According to TASK, vacant O site near the junction of SiO$_2$ with the (110) surface of Si (0.2 Å deep in the a-SiO$_2$ layer measured from interface 1, bonded to 2 Si) (remark: one site in one model; not converged with the cell's size; the same calculation in HSE06 missed its lab check) has an effective correlation energy U (charge +1) of -1.75 eV.

At the optB88-vdW//r²SCAN+rVV10 level, the reaction [C2H5O]* + Mo(PhEt)2 → [C2H5O]Mo(PhEt)* + PhEt (Mo(PhEt)2 = bis(ethylbenzene)molybdenum) at a full inhibitor layer of ethanol (bound by EtOH → C2H5O* + ½ H2; 5.9 per nm²) on bare Mo(110) surface (A = 1.54 nm² per cell) (remark: not checked against measurements; from a constrained structure, not a true saddle) shows a transition-state energy (relative to the separated reactants) of 3.47 eV and an activation barrier (from the adsorbed state) of 4.12 eV.

According to LAK + Landauer transport, the fcc Rh(111)/Cl/fcc Rh(111) junction with 3.6 Cl atoms per nm² (bottom-to-top order, close-packed directions parallel, both leads aligned) (remark: the same calculation in r2SCAN missed its lab check on sharp joins of pure metals; an idealized interface) has a specific resistance of 0.245 fΩ m², a mean electron reflection probability of 35.2 % and a Landauer conductance per area of 1.437 ×10¹⁵ S/m².

At the ωB97M-V//ωB97X-D3(BJ) level, gaseous Ru(cyclo[C(CH2CH2)CHCHCHCHCH])(chd) (chd: 1,3-cyclohexadiene) shows a ground-state spin multiplicity of 2.

At the DFT-r2SCAN level, an O atom (bonded to 1 In and 2 Ga; 2.91 Å from the defect) at an O vacancy (charge 0; the missing O was bonded to 2 In and 1 Ga; nearest metals Ga at 1.7 Å, In at 1.9 Å, In at 2.7 Å, In at 3.5 Å and In at 3.6 Å) in amorphous InGaZnO$_4$ (remark: not checked against measurements; a learned potential made the glass; with the core hole its sign may differ) shows an initial-state O 1s binding-energy shift (relative to its element's mean in the defect-free film) of 0.09 eV and an initial-state O 1s binding-energy shift (relative to the same atom without the defect) of -0.15 eV.

According to LC-ωPBE-D3(BJ)/SMD//B3LYP-D4 with no outer waters, the aqueous conversion of [HfF3(H2O)5]⁺ (dodecahedral, singlet) to [HfF3(H2O)4]⁺ (capped trigonal prismatic, singlet) (balancing H2O in the liquid state) (remark: not checked against measurements; a structure keeps a stray imaginary mode) has a standard Gibbs energy change at 25 °C of -4.2 kJ/mol.

According to DFT-r2SCAN, a complex of a H interstitial and a H interstitial (H$_{i}$–H$_{i}$) in sapphire (Al$_2$O$_3$) (charge 0, Ci symmetry, local vibrational mode: the 2nd highest of 5, mainly a rattling of the whole H2 molecule) has a share of the mode's kinetic energy (on the other of the defect's two H) of 0.48, a share of the mode's kinetic energy (on one of the defect's two H) of 0.44 and an angle of the motion from the c axis (for the other of the defect's two H) of 13 degrees.

According to optB88-vdW//rev-vdW-DF2, AlBrCl(ads) → AlCl(ads) + Br(ads) on Al-terminated Al$_3$Ta(110) (remark: the same calculation in rev-vdW-DF2 missed its lab check) has an activation barrier from the adsorbed reactant of 0.57 eV.

At the optB88-vdW//r²SCAN+rVV10 level, the reaction O-H* + Ru(tmm)(CO)3 → O-Ru(CO)3(tmm·H)* (Ru(tmm)(CO)3 = tricarbonyl(trimethylenemethane)ruthenium) at a full inhibitor layer of bis(dimethylamino)dimethylsilane (bound by SiMe2(NMe2)2 + H* → SiC4H12N* + C2H7N; 2.0 per nm²) on amorphous TiO2 with 4.1 OH per nm² (1.46 nm² cell) (remark: not checked against measurements; an unconfirmed saddle; one patch of a glass that a learned potential made) shows a transition-state energy (relative to the separated reactants) of 0.70 eV, an activation barrier (from the adsorbed state) of 1.48 eV and a shift of the transition-state energy by the inhibitor (inhibited less uninhibited surface, each at its best site) of 0.60 eV.

According to r²SCAN+rVV10 on rescaled rev-vdW-DF2 geometries, atomic C on the stepped Ir(211) surface (1.4 × 10¹⁴ C atoms/cm², lowest-energy position) (remark: the same calculation in rev-vdW-DF2 missed its lab check on pure metals) has an adsorption energy (C taken from gaseous CH4 minus 2 H2, negative if exothermic) of 1.32 eV.

According to HSE06 on r²SCAN geometries, the metal with the most spin at an O vacancy (charge +1) in amorphous In-Zn oxide (In:Zn = 1:2) (remark: not checked against measurements; a learned potential made the glass; this method's Ga and In couplings were 30 to 70% too small in two measured radicals; the isotropic part lacks core polarization; such forms are almost never the stable ones; most sites may ionize in a larger cell; some sites aren't minima in HSE06) has an isotropic ¹¹⁵In hyperfine coupling (mean over 12 sites where that is In) of 2438 MHz, an isotropic ¹¹⁵In hyperfine coupling (lowest of 12 sites where that is In) of 1320 MHz, an isotropic ¹¹⁵In hyperfine coupling (highest of 12 sites where that is In) of 3959 MHz and a scatter (1σ) of the isotropic ¹¹⁵In hyperfine coupling (over 12 sites where that is In) of 687 MHz.

At the DFT-r2SCAN level, Pca2₁ ZrO$_2$ with 6.25% C on the cation sites (σ = 0, Zr$_{30}$C$_2$O$_{64}$ SQS (one configuration), homogeneous P reversal through Pbcm, O anions traversing the metal planes) (remark: the same calculation in r2SCAN+rVV10 missed its lab check; real films switch at far lower fields) shows an intrinsic coercive field from the path's steepest slope (forward) of 50.5 MV/cm and an intrinsic coercive field from the path's steepest slope (backward) of 33.6 MV/cm.

According to ωB97X-D3(BJ), a ligand-transfer intermediate in the gas-phase reaction HfCl$_4$ + AlI$_3$ → HfCl$_3$I + AlClI$_2$ (singlet state, after bond formation but before bond cleavage) has a Hf-Cl distance (bond that the reaction breaks) of 2.61 Å, a Hf-Cl Mayer bond order (bond that the reaction breaks) of 0.51, a Al-I distance (bond that the reaction breaks) of 2.60 Å, a Al-I Mayer bond order (bond that the reaction breaks) of 0.69, a Hf-I distance (bond that the reaction forms) of 2.84 Å and a Hf-I Mayer bond order (bond that the reaction forms) of 0.72.

At the DD-RSH-CAM level, Ir on the Si site (IrSi) in alpha-Si$_3$N$_4$ (Wyckoff position 6c, coordinated by 4 N at an average distance of 1.74 Å) shows a distance from the Ir atom to its nearest neighbour, N (charge +2) of 1.82 Å, a displacement of the Ir atom from the lattice site (charge +2) of 0.32 Å, a distance from the Ir atom to its nearest neighbour, N (charge +1) of 1.82 Å, a displacement of the Ir atom from the lattice site (charge +1) of 0.34 Å, a distance from the Ir atom to its nearest neighbour, N (charge 0) of 1.85 Å and a displacement of the Ir atom from the lattice site (charge 0) of 0.35 Å.

At the DFT-r2SCAN level, a vacancy on the Hf sublattice (VHf) in hafnon (HfSiO$_4$) (total spin moment of 2 μB in the +2 charge state and 1 μB in the +1 charge state, with a metastable structure in the +1 charge state) (remark: one charge would lose its carrier to a band; from an extrapolated curve; such values missed their lab check) shows a relaxation energy (charge +2, from the geometry of charge +1) of 0.68 eV and a Huang Rhys factor (charge +2, from the geometry of charge +1) of 16.

According to RPBE//r²SCAN+rVV10, the reaction Si2H6(g) → Si2H5* + H* (dissociative adsorption) at the two atoms of one dimer (bare Si and bare Si) on clean Si(001)-(2×1) modelled with a four-dimer supercell (A = 1.18 nm² per surface cell) (remark: not checked against measurements) has an adsorption energy before reaction (negative if bound) of 0.08 eV and a reaction energy (from the separated reactants to the product) of -1.60 eV.